Formula & System & Method & Remark & Result \\
\hline
(Ba, Hf) co-substituted perovskite CaTiO3 (1 Ba on Ca sites and 1 Hf on Ti sites per 8 formula units) & single SQS, zero stress, space group P1 & r²SCAN+rVV10 & not checked against measurements & CN_eff(Ba) 11.6; maximum displacement d_max of Ba from its ideal site 0.07 Å; mean distance between titanium and its coordinating neighbours 1.937 Å; shortest bond distance involving titanium 1.812 Å; CN_eff(Ti) 5.4; maximum displacement d_max of Ti from its ideal site 0.21 Å \\
perovskite (SrTiO3)_8 containing 4 substitutional Ba at Sr positions & one quasi-random cell, (111) film at 0% biaxial strain, space group Cc & r²SCAN+rVV10 & not checked against measurements; for one orientation of the dopants & CN_eff(Ba) 11.9; maximum displacement d_max of Ba from its ideal site 0.07 Å; mean distance between titanium and its coordinating neighbours 1.955 Å; shortest bond distance involving titanium 1.877 Å; CN_eff(Ti) 5.6; maximum displacement d_max of Ti from its ideal site 0.15 Å \\
non-polar orthorhombic (Pbcn) Hf0.5Zr0.5O2 with Ba on 6.25% of the cation sites and Nb on 12.5% of the cation sites & stress-free, one quasi-random Hf13Zr13Nb4Ba2O64 cell & r²SCAN+rVV10 & - & CN_eff(Ba) 7.1; average bond length l_av of Ba 2.572 Å; CN_eff(O) 2.7; average bond length l_av of O 2.076 Å \\
polar orthorhombic (Pca21) HfO2 with Ba on 6.25% of the cation sites and compensating vacancies on 3.12% of the O sites & (111) film, 0% epitaxial strain, one Hf30Ba2O62 SQS supercell & r²SCAN+rVV10 & - & CN_eff(Ba) 6.7; average bond length l_av of Ba 2.599 Å; CN_eff(Hf) 6.5; average bond length l_av of Hf 2.125 Å; CN_eff(O) 3.2; average bond length l_av of O 2.125 Å \\